First-principles data

crystal & space group & system & method & remark & result & experiment \\
\hline
orthorhombic Cd$_{3}$Mg$_{2}$STe$_{4}$ & Imm2 & (1 0 0) facet, 9.0 Å thick & HSE06 & - & mean distance to the nearest neighbour 2.643 Å; distance between the film's outermost nuclei 7.433 Å; shortest distance between two atoms 2.373 Å & - \\
HfTaSnSe6 & Cm & - & r2SCAN+D3(BJ) & - & volume 24.9 Å³/atom & - \\
orthorhombic Mo$_{2}$PtRh & Pmm2 & neutral platinum on the rhodium site (Pt$_\text{Rh}$), supercell size: 32 atoms & r²SCAN & - & density of states within about 0.4 eV of the Fermi level 0.586 states/eV per atom & - \\
orthorhombic Al$_{3}$As$_{3}$GaP & Amm2 & aluminum-site lead (Pb$_\text{Al}$) (next to 4 As), 1 of 18 replaced & PET-OMAD-S+D3(BJ) (machine-learned potential) & - & substitution energy 1.66 eV & - \\
rhombohedral CCrNZr & R3m & (11-20) facet, 6.3 Å thick & r²SCAN & not the ground state & magnetic moment 0.44 μB/atom & - \\
cubic AsCu$_{3}$S$_{4}$ & P-43m & - & mBEEF & - & density of states within about 0.4 eV of the Fermi level 0.355 states/eV per atom & - \\
orthorhombic AsIn$_{2}$P & Pmc2$_{1}$ & - & r²SCAN & - & electron effective mass 0.04 m_e & - \\
SrLaCo & Cmcm & (001) surface, 7.9 Å film & r²SCAN & - & mean distance to the nearest neighbour 2.853 Å; distance between the film's outermost nuclei 7.628 Å; shortest distance between two atoms 2.289 Å & - \\
tetragonal AuNb$_{5}$Pd$_{4}$ & P4/mmm & (1 1 0) facet, 7.9 Å thick & HISS & - & calculated band gap 0.00 eV & - \\
Li4OsH6 & R-3c & Co substituting for Os, 1 in 4 & r²SCAN & - & mean distance from the doped site to its 6 nearest neighbours 1.607 Å & - \\
monoclinic OsP$_{4}$Ru & P2/m & (1 1 0) facet, 5.0 Å thick & GGA-PBEsol & - & ionization potential 4.77 eV & - \\
tetragonal Ag$_{2}$V$_{3}$ & I4/mmm & - & GGA-PBEsol & - & density of states within about 0.2 eV of the Fermi level 0.800 states/eV per atom; shear modulus (Hill average) 50.20 GPa; Young's modulus (Hill average) 135.8 GPa; elastic constant C11 244.4 GPa; elastic constant C12 110.8 GPa; elastic constant C13 131.8 GPa & - \\
tetragonal AgBaGaGe$_{2}$ & I-4m2 & (1 0 0) facet, 6.9 Å thick & GGA-PBEsol & - & work function 3.72 eV & - \\
monoclinic CdTe$_{3}$Zn$_{2}$ & Cc & cadmium-site thallium (Tl$_\text{Cd}$), 1 of 6 replaced & r2SCAN+D3(BJ)-ATM & doubtful: it includes the strain energy of another functional's geometry & substitution energy 1.41 eV & - \\
Cs2AgCl & Cmcm & - & HSE06 & doubtful: it includes the strain energy of another functional's geometry & formation energy -1.00 eV/atom & - \\
rhombohedral Ir$_{3}$Y$_{2}$Zn & R-3m & iridium-site rhodium (Rh$_\text{Ir}$), 1 of 12 replaced & LDA & doubtful: it includes the strain energy of another functional's geometry & substitution energy 0.00 eV & - \\
tetragonal AuBa$_{2}$La & P4mm & (1 1 0) facet, 13.8 Å thick & HSEsol+SOC & - & work function 2.37 eV & - \\
tetragonal Ga$_{2}$GeTe & I-42d & - & GGA-PBEsol & - & elastic constant C44 37.41 GPa; Poisson's ratio (Hill average) 0.262; longitudinal speed of sound in a polycrystal 4.157 km/s; transverse speed of sound in a polycrystal 2.360 km/s; elastic Debye temperature 262.1 K & - \\
cubic IrNb$_{3}$ & Pm-3n & - & r2SCAN+SOC & - & density of states within about 0.4 eV of the Fermi level 0.682 states/eV per atom & - \\
Mg3MnO4 & I4/mmm & (100) surface, 4.3 Å film & r2SCAN+rVV10 & not the ground state & magnetic moment 0.62 μB/atom & - \\
Cu3Sn & Pm-3m & - & SevenNet-l3i5 (machine-learned potential) & - & formation energy 0.03 eV/atom & Cu3Sn (ε): formation enthalpy -33 kJ/mol, or -0.085 eV/atom (298 K) \\
tetragonal MgSbZr & P4/nmm & (1 0 0) facet, 10.8 Å thick & HSE12+SOC & doubtful: it includes the strain energy of another functional's geometry & surface energy 1.24 J/m2 & - \\
rhombohedral AlGa$_{6}$N$_{7}$ & R3m & - & GGA-PBEsol & - & elastic constant C13 86.93 GPa; elastic constant C33 396.9 GPa; elastic constant C44 92.65 GPa; Poisson's ratio (Hill average) 0.263; Vickers hardness (empirical estimate) 16.20 GPa & - \\
monoclinic Ga$_{8}$Ge & C2/m & - & HSE06 & - & density of states within about 0.4 eV of the Fermi level 0.355 states/eV per atom & - \\
trigonal Al$_{6}$P$_{5}$Sb & P3m1 & phosphorus-site selenium (Se$_\text{P}$) (site 5 of 5), 1 of 15 replaced & HSE06 & - & substitution energy 0.85 eV & - \\
BaTiO3 & C2/c & - & GGA-PBEsol & - & formation energy -3.10 eV/atom & BaTiO3 (P4mm): formation enthalpy -1659.8 kJ/mol (298 K) \\
trigonal AgCl$_{6}$CoRb$_{2}$ & P-3m1 & - & WC & without LO-TO splitting & highest zone-center phonon 340 cm-1 & - \\
orthorhombic AlAsInSb & Pmmn & (1 0 0) facet, 17.5 Å thick & r²SCAN & doubtful & density of states within about 0.2 eV of the Fermi level 0.337 states/eV per atom & - \\
orthorhombic AuCaNSr & Cmcm & (1 1 0) facet, 10.8 Å thick & r²SCAN & - & surface energy 1.06 J/m2 & - \\
MoSe$_{6}$VW & - & 2D sheet & r2SCAN+rVV10 & - & electron affinity 5.24 eV & - \\
tetragonal CHfN$_{2}$Nb$_{2}$ & I4mm & (1 1 0) facet, 4.4 Å thick & HISS & - & calculated band gap 0.00 eV & - \\
tetragonal NbNi$_{2}$Si$_{4}$Ti & P4mm & - & HSE06 & - & density of states within about 0.4 eV of the Fermi level 0.492 states/eV per atom & - \\